| formula | space group | functional | result |
|---|---|---|---|
| TaBa2S2Se2 | I4/mmm, No. 139 | PET-MAD-S 1.6 (machine-learned potential) | polycrystalline shear modulus in the Voigt-Reuss-Hill approximation 30.32 GPa; VRH Young's modulus 77.49 GPa; elastic modulus C11 127.1 GPa; elastic modulus C12 36.56 GPa; elastic modulus C13 27.67 GPa; elastic modulus C33 93.12 GPa |
| AuPt2Ni2Sc | Imm2, No. 44 | MACE-MPA-0 (machine-learned potential) | polycrystalline shear modulus in the Voigt-Reuss-Hill approximation 66.47 GPa; VRH Young's modulus 175.5 GPa; max. Γ phonon freq. (computed cell) 270.6 1/cm; Voigt-Reuss-Hill Poisson ratio ν_VRH 0.320; polycrystalline P-wave velocity 4.312 km s⁻¹; shear sound speed (polycrystalline) 2.218 km s⁻¹ |